Ag$_2$IF·H$_2$O (space group P2$_1$); r2SCAN+D4; magnetic moment 0.0 μB/atom
BTON (BaTaO$_2$N) (space group P4/mmm); r²SCAN; magnetic moment 0.0 μB/atom
Cu$_6$ZnSi (space group P$\bar{6}$m2); r²SCAN; magnetic moment 0.0 μB/atom
RuZn$_{16}$Sn$_{15}$Sb$_{16}$As$_{16}$ (space group P1); r2SCAN+rVV10; magnetic moment 0.0 μB/atom
Bi$_{15}$InNb$_{16}$O$_{64}$ (space group P1); r²SCAN; magnetic moment 0.0 μB/atom
BiTiNbO$_6$ (space group P1); r2SCAN+U; magnetic moment 0.0 μB/atom
pyrochlore gadolinium zirconate; r2SCAN+rVV10; magnetic moment 0.0 μB/atom
RbPdCd3 (space group Imma); r2SCAN+rVV10; magnetic moment 0.0 μB/atom
La$_{16}$ReO$_{16}$Se$_3$S$_8$ (space group Cm); r²SCAN; magnetic moment 0.0 μB/atom
Sc2TaN3 (space group Pnma); r2SCAN+rVV10; magnetic moment 0.0 μB/atom
Ba4Zr3O10 (space group I4/mmm); HSE; magnetic moment 0.0 μB/atom
BaPb3Te4 (space group R-3m); r2SCAN+rVV10; magnetic moment 0.0 μB/atom